Computed values

Crystal & Symmetry & Functional & Remark & Energy of mixing from TaNbN2 and TaNbC2 in the C2 structure [meV/atom] \\
\hline
Ta$_3$Nb$_3$C$_5$N & C2 & r2SCAN meta-GGA & doubtful: it includes the strain energy of another functional's geometry & -21.41 \\